{"compound": "Nb₂W₄Ta", "space_group": "Fmm2", "method": "DFT-PBE", "density of states within about 0.4 eV of the Fermi level [states/eV per atom]": 0.613}
{"compound": "Au₃Cu", "space_group": "Cmmm", "method": "DFT-PBEsol", "density of states within about 0.4 eV of the Fermi level [states/eV per atom]": 0.285}
{"compound": "TaRuN", "space_group": "P4/nmm", "system": "neutral ruthenium vacancy defect (Vac_Ru), 24 atoms per supercell", "method": "LAK", "density of states within about 0.4 eV of the Fermi level [states/eV per atom]": 0.433}
{"compound": "TaSi₂", "space_group": "P3₂12", "system": "neutral silicon vacancy defect (Vac_Si), 27 atoms per supercell", "method": "DFT-r2SCAN", "density of states within about 0.4 eV of the Fermi level [states/eV per atom]": 0.278}